Calculations on a (110)-oriented surface of MgLa3Al2 (space group P4/mmm) (d_slab = 7.9 Å) with WC yield a workfunction of 2.66 eV.

Calculations on a thin (10-10)-oriented layer of TiTaAl (around 8 angstroms thick, outermost aluminum swapped out for gallium) with r2SCAN yield a workfunction of 3.98 eV.

With r2SCAN, we obtain for a (110)-oriented surface of La2AgCu (space group P4/mmm) (d_slab = 10.5 Å) a workfunction of 2.81 eV.

With HSE06, we obtain for a (111)-oriented surface of L12 YPd3 (space group Pm-3m) (d_slab = 11.7 Å) a workfunction of 3.99 eV.

Calculations on a (010) film of Hf3Ti2In (about 13 Å thick ({110} on the underlying tetragonal axes), with Zr for the outermost Ti) with optPBE-vdW yield a workfunction of 4.34 eV.

Calculations on a thin (001)-oriented layer of Sc2ZrN3 (thickness ≈ 10 Å, indexed as {110} in the underlying cubic cell, In substituted for the outermost Sc) with HSE06 (remark: doubtful) yield a workfunction of 4.53 eV.

Calculations on a (100)-oriented surface of LaCuIrGe2 (space group I-4m2) (d_slab = 8.3 Å) with BEEF-vdW yield a workfunction of 3.83 eV.

With PBEsol, we obtain for a (110)-oriented surface of TiWB2 (space group Amm2) (d_slab = 6.6 Å) a workfunction of 4.43 eV.

With HSE06, we obtain for a (110)-oriented surface of Zr4NS (space group I41md) (d_slab = 8.4 Å) a workfunction of 3.02 eV.

Calculations on Cu substituting for Ge in a sheet of GeS (1 in 16) with r2SCAN (remark: doubtful) yield a workfunction of 6.32 eV.

Calculations on the (100) surface of Ta3NbP4 (space group Imm2) (8.2 Å film) with PBEsol yield a workfunction of 4.21 eV.

With SCAN+rVV10, we obtain for a (100) film of Mg2Ag2In (about 8 Å thick (on the ordered crystal's own axes), with Cu for the outermost Ag) a workfunction of 3.90 eV.

With LDA, we obtain for a (110)-oriented surface of NiAu2 (space group I4/mmm) (d_slab = 4.0 Å) a workfunction of 5.45 eV.

With optPBE-vdW, we obtain for a (10-10)-oriented surface of ordered W1.5Mo1.5Al (space group R32) (d_slab = 10.1 Å) a workfunction of 4.54 eV.

Calculations on a (10-10)-oriented surface of TiMn2O6 (space group P-31m) (d_slab = 4.1 Å) with r2SCAN (remark: not the ground state) yield a workfunction of 5.91 eV.

Calculations on the (10-10) surface of Y3PdAl5 (space group P-62m) (12.1 Å film) with r2SCAN+SOC yield a workfunction of 3.35 eV.

Calculations on a (10-10)-oriented surface of Pd6Sb2P (space group P-62m) (d_slab = 18.0 Å) with HSE06 yield a workfunction of 4.66 eV.

With PBEsol, we obtain for a thin (111)-oriented layer of TiAl3 (around 9 angstroms thick, outermost aluminum swapped out for platinum) a workfunction of 4.46 eV.

Calculations on a (100)-oriented surface of NbRh2Zn (space group I4/mmm) (d_slab = 4.0 Å) with HSE06 yield a workfunction of 4.58 eV.

Calculations on a (101)-oriented surface of AuAg2S2 (space group I4/mmm) (d_slab = 3.6 Å) with r2SCAN+SOC yield a workfunction of 5.89 eV.

Calculations on a thin (110)-oriented layer of ZrPd2In (around 7 angstroms thick, outermost indium swapped out for gallium) with BLYP yield a workfunction of 3.82 eV.

With rev-vdW-DF2, we obtain for a (010)-oriented surface of PtPdTeSe3 (space group Pc) (d_slab = 6.0 Å) a workfunction of 4.65 eV.

With PBEsol, we obtain for a (100) film of Sr2Pd2Bi3 (about 11 Å thick (on the ordered crystal's own axes)) a workfunction of 3.14 eV.

With PBEsol, we obtain for the (100) surface of SrRhGe3 (space group I4mm) (6.6 Å film) a workfunction of 3.84 eV.